Simulation summary

Task: estimate the r2SCAN result for VZnAgO4 (I-4).
Answer: highest LO frequency of the IR-active modes 897 cm^-1

Q: What does HSE06 + SOC give for negative charge carriers (e⁻) in Mg2CaN2 (P-3m1)?
A: The peak thermoelectric power factor per relaxation time at 300 K is 9.6 ×10¹⁰ W/(m K² s), the peak thermoelectric power factor per relaxation time at 600 K is 33 ×10¹⁰ W/(m K² s) and the peak thermoelectric power factor per relaxation time at 900 K is 62 ×10¹⁰ W/(m K² s).

Task: estimate the r2SCAN+rVV10 result for Sn2Sr5P6 (Pbam) (300 K).
Answer: median v_g of heat-carrying phonons along the κ_max direction 1.6 km/s and κ-weighted median phonon lifetime for transport along the most conductive direction 9.0 ps

Q: What does HSE06 + SOC give for holes in Cu3N (Pm-3m)?
A: The S at carrier concentration 1e+18 cm⁻³ and T = 900 K is -2 uV/K, the S at carrier concentration 1e+19 cm⁻³ and T = 900 K is 471 uV/K, the S at carrier concentration 1e+20 cm⁻³ and T = 900 K is 308 uV/K and the S at carrier concentration 1e+21 cm⁻³ and T = 900 K is 144 uV/K.

Task: estimate the HSE06 + SOC result for Mg6Ge2Si (Immm).
Answer: undoped c-axis Seebeck coefficient at 300 K -178 uV/K, undoped c-axis Seebeck coefficient at 600 K -69 uV/K and undoped c-axis Seebeck coefficient at 900 K -41 uV/K

Q: What does r2SCAN + SOC give for holes in AgRhS2 (P21/m) (remark: The undoped crystal's own electrons and holes change the coefficient by 10 μV/K or more up to 10¹⁸ per cm³ at 600 K and up to 10¹⁹ at 900 K, and the second set's often at heavier doping and lower temperature too. Those values, of which some even have their sign reversed, hang on the gap, and on giving electrons and holes the same relaxation time. r2SCAN usually makes a gap too narrow. HSE06 gives these bands a gap of 1.62 eV)?
A: The S at carrier concentration 1e+18 cm⁻³ and T = 900 K is -285 uV/K, the S at carrier concentration 1e+19 cm⁻³ and T = 900 K is 443 uV/K, the S at carrier concentration 1e+20 cm⁻³ and T = 900 K is 425 uV/K and the S at carrier concentration 1e+21 cm⁻³ and T = 900 K is 234 uV/K.

Task: estimate the r2SCAN+rVV10 result for AgNa2Sb (Cmcm).
Answer: specific heat at constant volume at 298 K 0.351 J g⁻¹ K⁻¹

Q: What does r2SCAN+rVV10 give for BiAgBaS3 (P2_1/m)?
A: The rms vibrational amplitude of silver along a single axis at T = 298 K is 0.146 angstrom, the rms vibrational amplitude of barium along a single axis at T = 298 K is 0.111 angstrom, the rms vibrational amplitude of bismuth along a single axis at T = 298 K is 0.114 angstrom and the rms vibrational amplitude of sulfur along a single axis at T = 298 K is 0.109 angstrom.

Q: What does r2SCAN + SOC give for negative charge carriers (e⁻) in Li3BP2O8 (P-1)?
A: The S at carrier concentration 1e+18 cm⁻³ and T = 300 K is -431 uV/K, the S at carrier concentration 1e+19 cm⁻³ and T = 300 K is -238 uV/K and the S at carrier concentration 1e+20 cm⁻³ and T = 300 K is -83 uV/K.

Task: estimate the HSE06 + SOC result for CaPo (Fm-3m).
Answer: electrical conductivity per relaxation time σ/τ of the undoped material at 600 K 4.9e-05 ×10¹⁸ per Ω m s and electrical conductivity per relaxation time σ/τ of the undoped material at 900 K 0.0045 ×10¹⁸ per Ω m s

Task: estimate the r2SCAN result for AlIrHfMg (F-43m).
Answer: wavenumber of the most intense infrared band 140 cm^-1, intensity of the strongest infrared line 1102 km/mol, summed IR intensity ΣI_IR 1621 km/mol and highest LO frequency of the IR-active modes 343 cm^-1

Task: estimate the r2SCAN+U result for BaMn2O(PO4)2 (C2) (at 300 K).
Answer: median phonon group velocity (heat-carrying modes, minimum-κ direction) 1.4 km/s and median τ_ph (heat carriers, lowest-κ direction) 6.9 ps

Task: estimate the r2SCAN + SOC result for CuLa2SbS5 (Ima2).
Answer: electrical conductivity per relaxation time σ/τ of the undoped material at 900 K 0.00028 ×10¹⁸ per Ω m s

Q: What does r2SCAN give for Nb2RuB2 (P4/mnc)?
A: The rms vibrational amplitude of niobium along a single axis at T = 298 K is 0.052 angstrom, the rms vibrational amplitude of ruthenium along a single axis at T = 298 K is 0.053 angstrom and the rms vibrational amplitude of boron along a single axis at T = 298 K is 0.066 angstrom.

Q: What does HSE06 + SOC give for positive charge carriers (holes) in AuCsTe (Pmma)?
A: The maximum PF/τ at 300 K with a Seebeck coefficient of at least 100 μV/K in magnitude is 4.5 ×10¹⁰ W/(m K² s).

Q: What does r2SCAN and HSE06 give for ReTb3O7 (Amm2)?
A: The wavenumber of the most intense infrared band is 291 cm^-1, the intensity of the strongest infrared line is 1683 km/mol, the summed IR intensity ΣI_IR is 11303 km/mol and the highest LO frequency of the IR-active modes is 814 cm^-1.